{"formula": "bare W(110)", "case": "MoCl5 adsorbed on a full inhibitor layer of 1-hexene (bound by BuCHCH2 → C6H11* + ½ H2; 3.4 per nm²), 1.48 nm² cell", "xc": "r²SCAN+rVV10", "remark": "it binds more strongly between the inhibitors; the adsorbed precursor is ionized, so this holds only at about one per cell", "shortest distance from the molecule's Cl to an inhibitor's H [Å]": 2.48, "precursor Mo height above the top non-hydrogen atom of the undisturbed layer [Å]": 0.1, "net Bader charge on the adsorbed molecule [e]": -0.87}
{"formula": "a-In₂O₃", "case": "In atom (bonded to 6 O at 2.09 to 2.54 Å), quenched structure 2, no defects", "xc": "DFT-r2SCAN", "remark": "such values missed their lab check, which had only other elements; a learned potential made the glass", "¹¹⁵In quadrupolar coupling constant C_Q [MHz]": 188, "quadrupolar asymmetry": 0.47}
{"formula": "monoclinic InGaZnO₄", "sg": "No. 10", "case": "cobalt on the gallium site (Co_Ga), ordered cations, spin moment of 3 μB in the +1 charge state and 4 μB in the 0 charge state", "xc": "DD-r²SCAN", "remark": "the spin is unsure; from an extrapolated curve; such barriers missed their lab check, and real ones can be far lower", "Marcus barrier for electron capture in charge state +1 [eV]": 1.84, "classical barrier to hole trapping by the defect in charge state 0, from configuration-coordinate curves [eV]": 0.01, "Marcus hole-capture barrier, q = 0 [eV]": 0.02}
{"formula": "hexagonal Co", "sg": "No. 194", "case": "unsupported 0.79-nm-thick nanosheet with (0001) faces, made, 4 ML thick", "xc": "RPBE on rescaled PBEsol geometries", "remark": "a lower magnetic state may have been missed", "N(EF) [states/(eV atom)]": 0.653}
{"formula": "cubic Ir", "sg": "No. 225", "case": "vacancy-assisted lanthanum migration, substitutional on the Ir site, paired with V_Ir", "xc": "optB86b-vdW on r²SCAN geometries", "remark": "not checked against measurements; may not be converged with the cell's size", "solute–vacancy binding energy (positive = attractive) [eV]": 0.99}
{"formula": "w-AlN:Dy with Dy at 4.17% of cation sites", "case": "0 GPa, Al₄₆Dy₂N₄₈ quasirandom supercell, single configuration", "xc": "DFT-PBEsol", "c-axis longitudinal speed of sound under open-circuit conditions [km/s]": 9.95}
{"formula": "alpha-quartz SiO2", "sg": "P3221", "case": "Zr on Si's site next to a vacancy of Si, charge -1, spin 1/2, about C1 symmetry, nucleus: O with 1 O at 1.32 Å and 1 Si at 1.71 Å, 1.32 Å from the atom with the most spin", "xc": "r²SCAN on HSE06 geometries", "eQV_zz/h at the ¹⁷O nucleus [MHz]": -13.6, "spin-up minus spin-down electron count in the atom's Voronoi cell [electrons]": 0.303}
{"formula": "the reaction CHNH2* → CNH2* + H* on Al-terminated θ-CuAl2(001)", "xc": "rev-vdW-DF2", "remark": "this method missed its lab check", "activation energy (Ea) relative to the adsorbed reactant state [eV]": 1.71}
{"formula": "cubic RhAl", "sg": "No. 221", "case": "F randomly substituted for Rh, defect-to-lattice-site ratio 2.8:100, corresponding to 6% of the rhodium positions", "xc": "r²SCAN on PBEsol geometries", "remark": "many defects may have changed form on relaxing", "approximate Rh share of the projected DOS at the Fermi level [%]": 93, "approximate Al share of the projected DOS at the Fermi level [%]": 6, "approximate F share of the projected DOS at the Fermi level [%]": 1}
{"formula": "clean Si(001)-2×1, strained by −3.0% in its plane, with its top layer of Sb", "case": "reaction 2 Sb (top layer) → Sb2(g) + a dimer vacancy (desorption of a group V dimer) at the two atoms of one dimer (bare Sb and bare Sb), 2.22 nm² simulation cell", "xc": "rev-vdW-DF2//r²SCAN+rVV10", "remark": "not checked against measurements; for the first to leave a perfect terrace", "barrier height [eV]": 2.45, "barrier for the back reaction of the adsorbed products [eV]": 0.21, "effective energy barrier including the desorption step (largest climb from any state to any later state) [eV]": 3.07}
{"formula": "the gas-phase dissociative electron attachment e⁻ + Y(SMe)3 → Y(SMe)2 + SMe⁻", "xc": "ωB97M-V//ωB97X-D3(BJ)", "remark": "not checked against measurements", "minimum energy thermochemically required for the reaction at 0 K [eV]": 2.07}
{"formula": "Si(111) terminated with one H per outermost Si atom", "case": "etch step (*Si)GeI3 + HF(g) → *SiH + GeI3F(g) (HF breaking the last Ge-Si back bond), in-plane supercell area: 1.15 nm2", "xc": "transition-state theory on HSE06-D3(BJ)//r²SCAN+rVV10 with a CCSD(T) cluster correction", "remark": "r2SCAN+rVV10 missed its lab check on barriers", "base-10 logarithm of the forward rate per unoccupied site in s⁻¹, from the gas at 1 Torr, 25 °C": -39.8, "base-10 logarithm of the forward rate per unoccupied site in s⁻¹, from the gas at 1 Torr, 250 °C": -21.5, "base-10 logarithm of the forward rate per unoccupied site in s⁻¹, from the gas at 1 Torr, 600 °C": -11.6, "common logarithm of the elementary-step rate constant in s⁻¹ at 25 °C, referenced to the adsorbed state": -33.6, "common logarithm of the elementary-step rate constant in s⁻¹ at 250 °C, referenced to the adsorbed state": -14.2}
{"formula": "reaction Ti(CH3CH(CH3)O)(NH3)* → Ti(CH3CH(CH3)OH)(NH2)* on N/Ti-terminated TiN(100)", "xc": "r²SCAN+rVV10//rev-vdW-DF2", "remark": "the same calculation in rev-vdW-DF2 missed its lab check; a reactant or product has no intact minimum", "activation energy (Ea) relative to the adsorbed reactant state [eV]": 1.13}
{"formula": "fluorinated anatase TiO₂(101) with an F coverage of 10.3 nm⁻²", "case": "reaction Ti(acac)* + F* + Sn(acac)2(g) → Ti(acac)2* + SnF(acac)(g) at a top Ti atom (originally bonded to 4 O and 2 F), in-plane supercell area: 1.16 nm2", "xc": "r²SCAN+rVV10", "remark": "not checked against measurements; crowded by its periodic images", "reaction energy of the ligand's uptake [eV]": 0.03}
{"formula": "gas-phase reaction GaEt3(NH2Me) → GaEt3 + MeNH2", "xc": "a collision-limit estimate on CCSD(T)//PBE0-D3(BJ)", "remark": "not checked against measurements", "log10 of an upper bound on the high-pressure rate constant in s⁻¹ at 200 °C": 9.2, "log10 of an upper bound on the high-pressure rate constant in s⁻¹ at 300 °C": 10.8, "log10 of an upper bound on the high-pressure rate constant in s⁻¹ at 400 °C": 11.9}
{"formula": "Re on Mo's site beside O on S's site in free-standing monolayer 2H-MoS2", "xc": "DFT-HSE06", "remark": "a hybrid suits the metal reservoir poorly; not checked against measurements", "formation energy when neutral (from hcp Re, O2 gas, bcc Mo and α-S) [eV]": 0.99}
{"formula": "w-ZnO:Mg with Mg at 25% of cation sites", "case": "0 GPa, Zn₃₆Mg₁₂O₄₈ quasirandom supercell, single configuration", "xc": "DFT-HSE06", "remark": "the same calculation in r2SCAN+rVV10 missed its lab check", "εxx^∞ (x ⊥ c)": 3.42, "ion-clamped dielectric constant parallel to c": 3.48}
{"formula": "Al(CH3CH(CH2)CH3)Cl adsorbed on Al-terminated Al3Ta(110)", "xc": "optB88-vdW//rev-vdW-DF2", "remark": "the same calculation in rev-vdW-DF2 missed its lab check", "formation energy relative to Al(s), CH₄(g), HCl(g) and H₂(g) [eV]": 0.13}
{"formula": "BaCl(g) + e⁻ → Ba(g) + Cl⁻(g)", "xc": "B2GP-PLYP-D3(BJ)//ωB97X-D3(BJ)", "remark": "not checked against measurements", "minimum energy thermochemically required for the reaction at 0 K [eV]": 1.16}
{"formula": "RhO(CH₂CHCH₂) adsorbed on the Rh (111) facet", "xc": "RPBE//rev-vdW-DF2", "remark": "the same calculation in rev-vdW-DF2 missed its lab check", "formation energy relative to Rh(s), CH₄(g), H₂O(g) and H₂(g) [eV]": 4.49}
{"formula": "Mo(110)-(2×1)-O (θ = 1/2, 3-fold hollow sites)", "case": "C atom (bonded to 2 O, and to 2 Mo of the surface) of intact adsorbed CO2, adsorbed at an areal density of 0.89/nm²", "xc": "r²SCAN on r²SCAN+rVV10 geometries", "net Bader charge of the carbon atom in the ground state [e]": 1.10, "C Bader charge (core-hole state, incl. hole charge) [e]": 0.17, "core-hole-induced increase in the adsorbate's Bader electron count (overestimates CT)": 0.95}
{"formula": "a-InZnO (In:Zn = 5:1)", "case": "O atom (bonded to 4 In at 2.05 to 2.40 Å), quenched structure 2, no defects", "xc": "LAK on r²SCAN geometries", "remark": "such values missed their lab check; a learned potential made the glass", "¹⁷O C_Q [MHz]": -2.12}
{"formula": "hexagonal Pd₂Si", "sg": "No. 189", "case": "unsupported 0.56-nm-thick nanosheet with (10-10) faces, made, 7 atomic layers thick, Pd surface and Si subsurface layers on each side, 0.34 Å apart before relaxation", "xc": "RPBE on rescaled r²SCAN geometries", "remark": "this method missed its lab check on elements' work functions", "Φ [eV]": 4.54}
{"formula": "zinc-blende SiGe", "sg": "F-43m", "case": "P on Ge's site next to a vacancy of Si, an ordered alloy, charge -1, spin 1, about C3v symmetry, nucleus: Ge with 3 Si at 2.41 to 2.43 Å, with the most spin, mean of 3 alike", "xc": "DFT-HSE06", "remark": "the ground state is unsure", "spin-up minus spin-down electron count in the atom's Voronoi cell [electrons]": 0.312, "integrated s spin density inside the atomic PAW sphere [electrons]": 0.064, "integrated p spin density inside the atomic PAW sphere [electrons]": 0.126, "d contribution to the site's PAW-sphere spin magnetisation [electrons]": 0.002}